Simulation summary

crystal	case	functional	remark	C_Q (e²qQ/h) of ⁷¹Ga [MHz]	asymmetry parameter η of the electric field gradient tensor
amorphous InGaZnO4 of low density (5.53 g/cm³)	Ga atom (with a share of the trapped electrons; neighbours O at 1.86, 1.86 and 1.93 Å; nearest metal In at 2.65 Å; 1.8 Å from the defect) at an O vacancy (charge 0; the missing O was bonded to 2 In and 1 Ga; nearest metals Ga at 1.8 Å, In at 1.8 Å, In at 2.7 Å, Ga at 2.9 Å and Zn at 3.3 Å)	DFT (r2SCAN)	such values missed their lab check; a learned potential made the glass	11.7	0.53